Computed values

With HSE06 hybrid DFT, we obtain for tetragonal PdPt$_5$Cu$_2$ (I4/mmm, #139) a volume of 14.3 Å³/atom.
Calculations on tetragonal In$_2$SeCl$_4$ (I4/mmm, #139) with PET-OMat-S (machine-learned potential) yield a volume of 32.6 Å³/atom.
With PBEsol+DMFT, we obtain for ZrV5N6 (P-3m1) a largest lasting moment of a d shell in the paramagnet of 0.508 μB, a largest instantaneous moment of a d shell of 1.803 μB and a mass enhancement of the quasiparticles of 1.607.
With M06, we obtain for orthorhombic ordered Sr$_{0.25}$Ba$_{0.75}$S (Cmmm, #65) a theoretical smallest direct gap of 3.915 eV.
With r²SCAN+rVV10, we obtain for Zr3STe5 (P3m1) a density of states within about 0.2 eV of the Fermi level of 0.199 states/eV per atom, a shear modulus (Hill average) of 19.86 GPa, a Young's modulus (Hill average) of 48.30 GPa, an elastic constant C11 of 81.58 GPa, an elastic constant C12 of 17.42 GPa and an elastic constant C13 of 10.72 GPa.
Calculations on rhombohedral MgCN$_2$ (R-3m, #166) (ε$_{biax}$ = -1% in the (0001) plane) with MVS yield a theoretical smallest direct gap of 5.676 eV.
Calculations on HfZrCoNi (Amm2) with DFT (PBEsol) yield a volume of 15.7 Å³/atom.
With DFT (PBEsol), we obtain for triclinic Mg$_2$SiGeP$_3$Bi (P1, #1) a mean electron mass of 0.27 m_e.
Calculations on Ta5V (P-3m1) with DFT (PBEsol) yield an elastic constant C44 of 63.97 GPa, a Poisson's ratio (Hill average) of 0.356, a longitudinal speed of sound in a polycrystal of 4.321 km/s, a transverse speed of sound in a polycrystal of 2.045 km/s and an elastic Debye temperature of 266.6 K.
With MACE-MPA-0 (machine-learned potential), we obtain for MgCu2SiSTe3 (Cm) a lowest optical phonon at the zone centre (negative if imaginary) of 53.84 cm⁻¹.
With rVV10, we obtain for Sb2SSeTe (P2_1/m, no. 11) (+1% biaxial strain parallel to (010)) a lowest optical phonon at the zone centre (negative if imaginary) of 32.67 cm⁻¹.
With rVV10, we obtain for Sn2Ge2S3Te (Pm) a volume of 26.6 Å³/atom.
With DFT (PBEsol), we obtain for orthorhombic ordered Mg$_{0.4}$Cd$_{0.4}$Hg$_{0.2}$Te (Imm2, #44) (ε$_{biax}$ = +0.8% in the (100) plane) (remark: without LO-TO splitting) a top optical phonon of 246 cm-1.
With PET-OMAD-S (machine-learned potential), we obtain for tetragonal VRhZn (P4/nmm, #129) ((001) biaxial strain, ε$_∥$ = -3%, ε$_⊥$ = 0) an energy relative to the unstrained cell of 31.43 meV/atom and a mean in-plane stress, positive in tension of -13.77 GPa.
With HSE06 hybrid DFT, we obtain for rhombohedral Li$_4$BaSb$_2$ (R-3m, #166) a theoretical band gap of 1.03 eV.
Calculations on LuInOSe2 (P4/nmm) with r2SCAN meta-GGA yield a density of 7.458 g/cm³, a mean distance to the nearest neighbour of 2.456 Å, a lattice constant a of 3.903 Å, a lattice constant c of 13.55 Å and a mean distance from the Lu site to its 4 nearest neighbours of 2.222 Å.